## polar o-phase (Pca21) ZrO₂ (001) film with 6 layers of metal ions and vacuum on both sides, polar axis c, with 1 × (O²⁻ added on the positive face and O²⁻ taken off on the negative face) per 27 Å² cell, faces named by its polarization as cut
one-shot HSE06 on r2SCAN+rVV10 orbitals and geometries results
remark: not checked against measurements; the film left that phase as it relaxed, and what it became depends on the search; rough, as the bare film leaves this phase
energy change relative to the bare film per pair of surface charges added (negative = favorable): 0.025 eV

## t-Hf₀.₅Zr₀.₅O₂ (112) slab in vacuum (P42/nmc, 8 cation layers), Miller indices referred to a 3.6 × 3.6 × 5.2 Å cell, alternating Hf and Zr planes, 2 O each replaced by 2 F per surface per 37 Å² cell
one-shot HSE06 on r2SCAN+rVV10 orbitals and geometries results
remark: not checked against measurements; rough, as the bare film leaves this phase
reaction energy ΔEr of the pristine film with HF, releasing H₂O, per O replaced by 2 F (negative if favourable): -2.372 eV

## polar o-phase (Pca21) HfO₂ (100) film with 2 layers of metal ions and vacuum on both sides, polar c axis, coverage of 2 H₂O per 25 Å² on each face
r2SCAN on r2SCAN+rVV10 geometries results
remark: the same calculation in r2SCAN+rVV10 missed its lab check; rough, as the bare film leaves this phase
total-energy change on adsorption per H₂O added to the pristine slab (negative if stabilizing): -1.244 eV